The (10-11) surface of PdIr (R-3m) (7.1 Å film) was studied in PBEsol, where its average nearest-neighbor distance ⟨dNN⟩ equals 2.631 Å, its film thickness measured between the outermost atomic centers equals 6.355 Å and its minimum atomic pair distance r_min equals 2.584 Å.